ZrFe5Ga7 in C2, neutral Ga vacancy (next to 6 Fe, 7 Ga and 1 Zr), 26-atom cell, from the pure elements / r2SCAN+rVV10 (remark: doubtful: it includes the strain energy of another functional's geometry) / E_f 2.09 eV
Ge₃SSeTe in P1, Va_Ge⁰ defect (next to 2 S, 3 Se and 1 Te), 36-atom supercell, referenced to the pure elements / PBEsol / E_f 0.53 eV
SnIn₄Mg₄ in I4/mmm, Mgᵢ⁰ defect, 27-atom supercell, referenced to the pure elements / PET-OMat-S (machine-learned potential) / E_f 1.59 eV
W₆PCl₁₇ in Imm2, Va_Cl⁰ defect (site 2 of 8), 24-atom supercell, referenced to the pure elements / optB88-vdW (remark: doubtful: it includes the strain energy of another functional's geometry) / E_f 3.37 eV
AlGaCu₂Pd₂Zr₂ in P4̄m2, Pd_Al⁰ defect, 32-atom supercell, referenced to the pure elements / PET-OMat-S (machine-learned potential) / E_f 0.56 eV
ZnY₄N₃ in P6₃/mmc, Va_Y⁰ defect (6-fold site), 48-atom supercell, referenced to the pure elements / r2SCAN+D3(BJ) (remark: doubtful: it includes the strain energy of another functional's geometry) / E_f 4.78 eV
IrFe₄Cr in F4̄3m, Va_Ir⁰ defect, 24-atom supercell, referenced to the pure elements / r2SCAN (remark: doubtful: it includes the strain energy of another functional's geometry) / E_f 3.49 eV
NbZr₅Hf₂N₈ in P2/m, Va_N⁰ defect (next to 2 Hf and 4 Zr), 32-atom supercell, referenced to the pure elements / PBEsol (remark: doubtful) / E_f 3.44 eV